[DFT (PBEsol)] Sc2Ni9Ga (space group P4/mmm): bulk modulus = 178 GPa
[PET-OMat-S (machine-learned potential)] ordered Ba0.25Ca0.75S (space group Cmmm, No. 65): bulk modulus = 52 GPa
[r2SCAN meta-GGA] Mo3Fe (space group Pm-3n, No. 223), at the lattice parameters of V3Fe: bulk modulus = 494 GPa
[PET-OMat-S (machine-learned potential)] HfCr2AlC2 (space group P63/mmc): bulk modulus = 153 GPa
[r2SCAN meta-GGA] BaSr3Pd (space group I4mm, No. 107): bulk modulus = 15 GPa
[DFT (PBEsol)] Ba2AlNbO6 (space group Fm-3m): bulk modulus = 174 GPa
[GFN1-xTB (tight binding)] ordered PbS0.25Se0.25Te0.5 (space group Imma, No. 74), Imma site ordering, fraction of unlike pairs = 62%: bulk modulus = 97 GPa
[SevenNet-0 (machine-learned potential)] CoAuInSb (space group P2/m, No. 10): bulk modulus = 83 GPa
[PET-MAD-S 1.6 (machine-learned potential)] Ag2CdSiS4 (space group I-42m): bulk modulus = 60 GPa
[SevenNet-0 (machine-learned potential)] CaTiSeO6 (space group P-31m): bulk modulus = 81 GPa
[MACE-MPA-0 (machine-learned potential)] SrSn2Sb2 (space group R-3m, No. 166): bulk modulus = 37 GPa
[SevenNet-0 (machine-learned potential)] CuAlGaTe4 (space group P222, No. 16): bulk modulus = 31 GPa
[MACE-MPA-0 (machine-learned potential)] CaTiRhP2 (space group I-4m2, No. 119): bulk modulus = 81 GPa
[r2SCAN meta-GGA] Ru4NiAl5 (space group C2/m), on the lattice of Ru4NiSi5: bulk modulus = 275 GPa
[SevenNet-l3i5 (machine-learned potential)] LiAg6Al (space group P4/mmm, No. 123): bulk modulus = 82 GPa
[PET-MAD-S 1.6 (machine-learned potential)] Sc2RuPd (space group Fm-3m, No. 225): bulk modulus = 120 GPa
[PET-OMat-S (machine-learned potential)] TiMo2 (space group P63/mmc, No. 194): bulk modulus = 190 GPa
[HSE06 hybrid DFT] TaIr (space group Cmcm, No. 63): bulk modulus = 285 GPa
[r2SCAN meta-GGA] Cr6C5 (space group C2/m, No. 12): bulk modulus = 220 GPa
[EAM (force field)] FePd8 (space group I4/mmm, No. 139): bulk modulus = 198 GPa
[r2SCAN meta-GGA] MoMn2Ga (space group Fm-3m, No. 225) (remark: doubtful): bulk modulus = 131 GPa
[optB88-vdW] KIrS2 (space group R-3m, No. 166): bulk modulus = 78 GPa
[DFT (PBEsol)] Rb4CsI5 (space group Immm): bulk modulus = 11 GPa
[rVV10] CSe2 (space group P42/mnm, No. 136), starting from the P42/mnm structure: bulk modulus = 8 GPa